Computed values

ZnCa3O4 [P4/mmm] by SevenNet-l3i5 (machine-learned potential) => bulk modulus B0 109 GPa
Ge3C [Cm] by PET-MAD-S 1.6 (machine-learned potential) => bulk modulus B0 102 GPa
MoLi4O4 [I4/m] by MACE-MPA-0 (machine-learned potential) => bulk modulus B0 84 GPa
ordered Sn0.25Si0.75 [P-4m2], same cell size and shape as GeSi3 by PET-MAD-S 1.6 (machine-learned potential) => bulk modulus B0 122 GPa